Simulation summary

HSE06 run on Fe3MnB2 (space group Fmm2, orthorhombic) finished: E_f = -0.09 eV/atom